lead hafnium titanium oxide Pb<sub>2</sub>HfTiO<sub>6</sub> (space group P2<sub>1</sub>/c), gap: HSE06, wavelength: 532, thickness: 500 by r2SCAN with independent particles and HSE06's gap, at 532 nm -> index of refraction at λ = 532 nm (if hν is below the direct bandgap) 2.53, Δn at 532 nm (for hν < direct E<sub>g</sub>) 0.042